Computed values

## monoclinic scandium gallium aluminum nitride Sc₂GaAlN₄ (010) in C2/m, d_slab = 7.7 Å
HSE06 hybrid DFT results
calculated direct gap Eg,dir: 2.134 eV

## monoclinic Bi₂Sb₂STe₅ in P2/m, sheet, 1L nanosheet
r²SCAN+rVV10 results
calculated direct gap Eg,dir: 1.146 eV

## tetragonal CsIF (101) in I4/mmm, d_slab = 8.5 Å
optB86b-vdW results
calculated direct gap Eg,dir: 1.832 eV

## KGeF2Cl in P21/m, (010) surface, 11.7 Å film
DFT (PBEsol) results
calculated direct gap Eg,dir: 3.189 eV

## monoclinic calcium lead tin oxide Ca₂PbSnO₆ in P2₁/c
AM05 results
calculated direct gap Eg,dir: 1.772 eV

## MgCN₂, (11-20) film, around 8 angstroms thick, outermost magnesium swapped out for barium
HISS+SOC results
calculated direct gap Eg,dir: 3.254 eV

## Fr2NbSeBr5 in I4mm, (100) surface, 11.3 Å film
HSE06 hybrid DFT results
calculated direct gap Eg,dir: 2.413 eV

## tetragonal tin sulfide SnS in I4/m
HSE06 hybrid DFT results
calculated direct gap Eg,dir: 2.165 eV
measured: SnS (α, orthorhombic): smallest direct gap 1.3 eV

## CaBi2O6 in P-31m, (11-20) surface, 11.1 Å film
HSE06 hybrid DFT results
calculated direct gap Eg,dir: 2.373 eV

## tetragonal Mg₂SnSiP₄ (100) in I4̄, d_slab = 14.5 Å
r²SCAN+rVV10 results
calculated direct gap Eg,dir: 1.368 eV

## monoclinic CdC₄N₂H₄Cl₂ (100) in C2/m, d_slab = 11.5 Å
MS-B86bl results
calculated direct gap Eg,dir: 2.915 eV

## tetragonal rubidium lithium chloride RbLiCl₂ (100) in P4/nmm, d_slab = 11.8 Å
HSE12s results
calculated direct gap Eg,dir: 6.246 eV